Calculated properties

When MgHfN2 in P3m1 is calculated with SevenNet-0 (machine-learned potential) (remark: without LO-TO splitting), the highest Γ-point phonon frequency is 625 cm-1.

We ran PBEsol on HfTaGaC in P-3m1, no. 164 ((11-20) plane strained biaxially by -1%) (remark: without LO-TO splitting) and found that its highest Γ-point phonon frequency is 681 cm-1.